| compound | space group | functional | remark | smallest first-neighbour distance of oxygen [Å] | d_max from O to its first coordination shell [Å] |
|---|---|---|---|---|---|
| monoclinic C₄H₄O₂ | P2₁ | HSE06+D3 | - | 1.008 | 1.229 |
| monoclinic LaWO₄ | C2/c | r2SCAN meta-GGA | - | 1.853 | 2.223 |
| monoclinic Sr₂SnO₄ | P2₁/c | r2SCAN meta-GGA | - | 1.937 | 1.986 |
| monoclinic CuFeO₂ | C2/m | GGA-PBEsol | - | 1.815 | 2.050 |
| monoclinic Cd₂Ge₃O₈ | C2/m | r2SCAN meta-GGA | - | 1.863 | 2.018 |
| monoclinic In₂GaAlO₆ | Cm | r2SCAN meta-GGA | - | 1.770 | 2.181 |
| monoclinic S₂As₂O₉ | P2₁/c | r²SCAN+D3(BJ) | - | 1.432 | 1.760 |
| SmAsO4 | I41/a | GGA-PBEsol | doubtful | 1.709 | 1.709 |
| monoclinic ZrMnO₄ | P2₁/c | r2SCAN meta-GGA | - | 1.863 | 2.125 |
| monoclinic BaAs₂O₆ | C2/c | HSE06 hybrid DFT | - | 1.651 | 1.883 |